TiSi2O6 [C222, no. 21] (P2 chemical order, 67% hetero-pairs) was studied in LDA, where its density equals 2.390 g/cm³, its mean distance to the nearest neighbour equals 1.634 Å, its lattice constant a equals 5.347 Å, its lattice constant b equals 8.928 Å and its lattice constant c equals 11.64 Å.